Calculations on Ge1 S1 Sn1 Te1 (Cm) (uniaxial strain ε = -3% along [010]) with DFT (PBE) yield a volume of 26.9 Å³ per atom.